First-principles data

gaseous CH3CF2CH3, name: 2,2-difluoropropane
functional: CCSD(T)//ωB97X-D3(BJ)
first vertical ionization energy: 12.31 eV
adiabatic IP: 11.26 eV

gaseous BCl3(OH2), name: aquatrichloroboron
functional: CCSD(T)//ωB97X-D3(BJ)
remark: not checked against measurements
first vertical ionization energy: 10.94 eV
adiabatic IP: 10.35 eV
adiabatic EA with the anion optimized to a complex of weakly interacting fragments: 0.97 eV
VDE of the anion (dissociated into weakly bound fragments): 5.89 eV

gaseous Ta(SH)2, name: bis(sulfanyl)tantalum
functional: r²SCAN-D4//ωB97X-D3(BJ)
remark: not checked against measurements; a ground state's spin is unsure
first vertical ionization energy: 7.35 eV
adiabatic ionization energy (AIE) including structural rearrangement of the cation: 6.11 eV
EA_vert: 1.02 eV
EA (adiabatic): 1.10 eV
VDE (anion): 1.30 eV

gaseous InH2(AsH3), name: (arsine)dihydridoindium
functional: PBE0-D3(BJ)//ωB97X-D3(BJ)
remark: not checked against measurements
first vertical ionization energy: 6.73 eV
adiabatic IP: 5.89 eV
EA_vert: 0.72 eV
EA (adiabatic): 1.28 eV
VDE (anion): 1.74 eV

gaseous Fe(CO)4(OH2), name: aquatetracarbonyliron
functional: B2GP-PLYP-D3(BJ)//ωB97X-D3(BJ)
remark: not checked against measurements; the double hybrid and the other functionals disagree
first vertical ionization energy: 8.82 eV
adiabatic IP: 8.07 eV

gaseous Co(OAc), name: (acetato)cobalt
functional: r²SCAN-D4//ωB97X-D3(BJ)
remark: not checked against measurements
first vertical ionization energy: 7.48 eV
adiabatic IP: 7.23 eV
EA_vert: 1.06 eV
adiabatic electron affinity (AEA) for forming the rearranged anion: 1.23 eV
VDE of the anion after isomerisation: 1.87 eV

gaseous C5Me5, name: pentamethylcyclopentadienyl radical
functional: CCSD(T)//ωB97X-D3(BJ)
remark: not checked against measurements
first vertical ionization energy: 7.17 eV
EA_vert: 1.09 eV
VDE (anion): 1.51 eV

gaseous SiBrI2, name: bromodiiodosilyl radical
functional: r²SCAN-D4//ωB97X-D3(BJ)
remark: not checked against measurements
first vertical ionization energy: 8.20 eV
EA_vert: 2.09 eV
EA (adiabatic): 3.00 eV
VDE (anion): 3.49 eV

gaseous PbI3, name: lead triiodide
functional: PBE0-D3(BJ)//ωB97X-D3(BJ)
remark: not checked against measurements
first vertical ionization energy: 8.42 eV
adiabatic ionization energy (AIE) including structural rearrangement of the cation: 7.81 eV
EA (adiabatic): 4.17 eV

gaseous MoF2(OH), name: difluoro(hydroxo)molybdenum
functional: ωB97M-V//ωB97X-D3(BJ)
remark: not checked against measurements
first vertical ionization energy: 9.34 eV
adiabatic IP: 8.68 eV
EA_vert: 0.83 eV

gaseous MoCl2(CO)2, name: dicarbonyldichloromolybdenum
functional: CCSD(T)//ωB97X-D3(BJ)
remark: not checked against measurements
first vertical ionization energy: 8.66 eV
adiabatic IP: 8.34 eV
EA_vert: 2.50 eV
EA (adiabatic): 2.97 eV
VDE (anion): 3.33 eV

gaseous In(allyl)Me2, name: (allyl)dimethylindium
functional: ωB97M-V//ωB97X-D3(BJ)
remark: not checked against measurements
first vertical ionization energy: 8.02 eV
adiabatic IP: 7.08 eV
adiabatic electron affinity (AEA) for forming the rearranged anion: 0.46 eV
VDE of the anion after isomerisation: 1.18 eV

gaseous PN, name: phosphorus mononitride
functional: PBE0-D3(BJ)//ωB97X-D3(BJ)
first vertical ionization energy: 11.77 eV

gaseous AlCl(NHMe), name: chloro(methylamido)aluminium
functional: CCSD(T)//ωB97X-D3(BJ)
remark: not checked against measurements
first vertical ionization energy: 8.16 eV
adiabatic IP: 7.19 eV
EA_vert: 1.28 eV
EA (adiabatic): 1.75 eV
VDE (anion): 2.22 eV

gaseous TiF(NMe2), name: (dimethylamido)fluorotitanium
functional: PBE0-D3(BJ)//ωB97X-D3(BJ)
remark: not checked against measurements
first vertical ionization energy: 6.67 eV
adiabatic IP: 6.52 eV
EA_vert: 0.40 eV
EA (adiabatic): 0.47 eV
VDE (anion): 0.52 eV

gaseous Co(acac)2, name: bis(acetylacetonato)cobalt
functional: r²SCAN-D4//ωB97X-D3(BJ)
remark: not checked against measurements
first vertical ionization energy: 7.51 eV
adiabatic IP: 6.88 eV

gaseous MoCp2Br, name: bromobis(cyclopentadienyl)molybdenum
functional: ωB97M-V//ωB97X-D3(BJ)
remark: not checked against measurements; spin-contaminated
first vertical ionization energy: 6.41 eV

gaseous WOCl4, name: tetrachlorooxotungsten
functional: ωB97M-V//ωB97X-D3(BJ)
remark: not checked against measurements
first vertical ionization energy: 11.24 eV
adiabatic IP: 10.39 eV
EA_vert: 3.61 eV
EA (adiabatic): 3.85 eV
VDE (anion): 4.07 eV

gaseous Rh(C5Me5)(C2H4), name: (ethylene)(pentamethylcyclopentadienyl)rhodium
functional: r²SCAN-D4//ωB97X-D3(BJ)
remark: not checked against measurements
first vertical ionization energy: 6.09 eV
adiabatic IP: 5.82 eV
EA_vert: 0.39 eV
EA (adiabatic): 0.79 eV
VDE (anion): 1.06 eV

gaseous Rh(hfac), name: (hexafluoroacetylacetonato)rhodium
functional: r²SCAN-D4//ωB97X-D3(BJ)
remark: not checked against measurements; a ground state's spin is unsure
first vertical ionization energy: 8.30 eV
adiabatic IP: 7.82 eV
EA_vert: 1.75 eV
EA (adiabatic): 1.99 eV

gaseous TaH2Cl, name: chlorodihydridotantalum
functional: B2GP-PLYP-D3(BJ)//ωB97X-D3(BJ)
remark: not checked against measurements
first vertical ionization energy: 7.98 eV
adiabatic IP: 7.70 eV
EA_vert: 0.83 eV

gaseous AsH(OMe), name: hydrido(methoxo)arsenic
functional: PBE0-D3(BJ)//ωB97X-D3(BJ)
remark: not checked against measurements
first vertical ionization energy: 8.20 eV
adiabatic IP: 8.01 eV
EA_vert: 0.69 eV
EA (adiabatic): 0.96 eV
VDE (anion): 1.14 eV

gaseous C2F2, name: difluoroacetylene
functional: B2GP-PLYP-D3(BJ)//ωB97X-D3(BJ)
first vertical ionization energy: 11.35 eV
adiabatic IP: 11.00 eV
EA (adiabatic): 0.56 eV

gaseous CMe, name: methylcarbon
functional: PBE0-D3(BJ)//ωB97X-D3(BJ)
remark: not checked against measurements
first vertical ionization energy: 8.86 eV
adiabatic IP: 8.58 eV
EA_vert: 0.28 eV
VDE (anion): 0.75 eV

gaseous TiCp2, name: bis(cyclopentadienyl)titanium
functional: r²SCAN-D4//ωB97X-D3(BJ)
remark: not checked against measurements
first vertical ionization energy: 5.90 eV
adiabatic IP: 5.73 eV

gaseous NiOI, name: iodooxonickel
functional: r²SCAN-D4//ωB97X-D3(BJ)
remark: not checked against measurements; includes a large, rough spin-orbit shift
first vertical ionization energy: 9.67 eV

gaseous AlHFCl, name: chlorofluorohydridoaluminium
functional: ωB97M-V//ωB97X-D3(BJ)
first vertical ionization energy: 12.18 eV
adiabatic IP: 11.47 eV

gaseous CrOCl2, name: dichlorooxochromium
functional: CCSD(T)//ωB97X-D3(BJ)
remark: not checked against measurements
first vertical ionization energy: 10.79 eV
EA_vert: 2.27 eV
EA (adiabatic): 2.77 eV
VDE (anion): 3.27 eV

gaseous ScCl2(NEtMe), name: dichloro(ethylmethylamido)scandium
functional: B2GP-PLYP-D3(BJ)//ωB97X-D3(BJ)
remark: not checked against measurements
first vertical ionization energy: 8.81 eV
adiabatic ionization energy (AIE) including structural rearrangement of the cation: 7.94 eV
EA_vert: 0.79 eV
EA (adiabatic): 1.02 eV
VDE (anion): 1.23 eV

gaseous H2Se, name: hydrogen selenide
functional: r²SCAN-D4//ωB97X-D3(BJ)
remark: this method's mean absolute error is over its lab check's limit
first vertical ionization energy: 9.76 eV

gaseous Pt(OAc)2, name: bis(acetato)platinum
functional: r²SCAN-D4//ωB97X-D3(BJ)
remark: not checked against measurements
first vertical ionization energy: 8.54 eV
adiabatic IP: 8.38 eV
EA (adiabatic): 1.27 eV
VDE (anion): 3.16 eV

gaseous SiF2(OSiMe3), name: difluoro(trimethylsiloxo)silicon
functional: B2GP-PLYP-D3(BJ)//ωB97X-D3(BJ)
remark: not checked against measurements
first vertical ionization energy: 9.18 eV
adiabatic ionization energy (AIE) including structural rearrangement of the cation: 5.90 eV
EA_vert: 1.03 eV
EA (adiabatic): 1.98 eV
VDE (anion): 3.02 eV